With r2SCAN+U shifted to the HSE06 gap, we obtain for BaLaCuCoO5 (P4mm) a n(0) of 2.36, a high-frequency dielectric constant of 5.58, a real refractive index (589 nm) of 2.61, a long-wavelength birefringence of 0.125, a double refraction for 589 nm light of 0.271 and a direct absorption onset at α = 1 μm⁻¹ of 2.75 eV.